{"compound": "sphalerite zinc selenide", "system": "point defect B_Se", "method": "HSE", "remark": "a further charge may be stable", "maximum stable charge state, q_max [e]": 3}
{"compound": "stibnite Sb2S3", "space_group": "Pnma", "system": "interstitial B", "method": "r2SCAN+rVV10 with HSE06 band edges", "remark": "a lower state may be missing", "maximum stable charge state, q_max [e]": 3, "minimum stable charge q_min [e]": -1}
{"compound": "MgZn7Se8", "space_group": "F-43m", "system": "Sn on Mg's site, an ordered alloy", "method": "DD-RSH-CAM", "remark": "a further charge may be stable", "maximum stable charge state, q_max [e]": 2, "minimum stable charge q_min [e]": 0.00}
{"compound": "Zn₄SeS₃", "space_group": "P4̄3m, No. 215", "system": "point defect Cl_S, an ordered alloy", "method": "DD-RSH-CAM", "remark": "this method missed its lab check", "maximum stable charge state, q_max [e]": 1, "minimum stable charge q_min [e]": -1}
{"compound": "cubic boron arsenide", "system": "vanadium replacing B", "method": "r2SCAN with HSE06 band edges", "remark": "a further charge may be stable; this method missed its lab check", "maximum stable charge state, q_max [e]": 1, "minimum stable charge q_min [e]": -1}
{"compound": "C-type scandium oxide", "system": "point defect Re_Sc, on the 8a site with 6 O neighbours at a mean 2.12 Å", "method": "HSE", "maximum stable charge state, q_max [e]": 4}
{"compound": "γ-indium monoselenide", "space_group": "R3m, No. 160", "system": "point defect Crᵢ", "method": "HSE", "remark": "a lower state may be missing; a further charge may be stable; this method missed its lab check", "maximum stable charge state, q_max [e]": 2, "minimum stable charge q_min [e]": 0.00}
{"compound": "B-Nb2O5", "space_group": "C2/c", "system": "Er on Nb's site", "method": "HSE", "remark": "a further charge may be stable", "maximum stable charge state, q_max [e]": 0.00, "minimum stable charge q_min [e]": -2}